Calculated properties

- CsCaPS4 (P2_1/m, monoclinic): r²SCAN+rVV10 hole effective mass along b 0.69 m_0, m* of holes at 2° from the a-axis 3.8 m_0
- Rb3WF6 (P4/mnc, tetragonal): r²SCAN+U m_h* (ab plane) 24 m_0
- Na3SrB5O10 (P-1, triclinic): r2SCAN hole effective mass m_h* at 3° from the b* axis 5.3 m_0, effective hole mass 18° away from the [101] direction 22 m_0, effective hole mass 2° away from the [10−1] direction 38 m_0
- C4H6O2S2 (P-1): r²SCAN+rVV10 effective hole mass 11° away from the [110] direction 4.1 m_0, effective hole mass 7° away from the [1−10] direction 11 m_0, hole effective mass m_h* at 7° from the (001) normal 31 m_0
- C10H4Br4N2 (P-1, triclinic): r²SCAN+rVV10 effective hole mass 26° away from the [011] direction 2.5 m_0, hole eff. mass (9° from bc-plane normal) 3.0 m_0, effective hole mass 7° away from the [01−1] direction 6.5 m_0
- C3H9Br3P2 (P2_1/c, monoclinic): r²SCAN+rVV10 hole effective mass along b 0.94 m_0, m_h* (6° from c) 3.0 m_0, hole eff. mass (6° from bc-plane normal) 23 m_0
- Sr2CoMoO6 (P2_1/c, monoclinic): r²SCAN+U hole eff. mass (23° from bc-plane normal) 4.4 m_0, hole effective mass along b 6.7 m_0, effective hole mass 4° away from the [10−1] direction 30 m_0
- SrGe2 (Pnma): r2SCAN hole mass along the a-axis 0.17 m_0, hole effective mass along b 0.59 m_0, hole effective mass along [001] 0.64 m_0